Calculated properties

DFT (PBEsol) run on beryllium and tin co-doped GaN, hexagonal BN-like polymorph with planarity enforced, 12.5% and 12.5% of cation sites respectively, zero pressure, one Ga36Be6Sn6N48 SQS (remark: not checked against measurements) finished: lattice constant a = 3.286 Å, lattice constant c = 4.846 Å
harmonic transition-state theory on rev-vdW-DF2 run on BCl2(ads) → BCl(ads) + Cl(ads) on the Rh(100) surface (remark: this method missed its lab check on barriers; no saddle was found on the path) finished: log10 of the forward rate constant in s⁻¹ (200 °C) = 10.8, log10 of the forward rate constant in s⁻¹ (300 °C) = 11.4, log10 of the forward rate constant in s⁻¹ (400 °C) = 11.8, log10 of the backward rate constant in s⁻¹ (300 °C, per site at unit coverages) = 0.5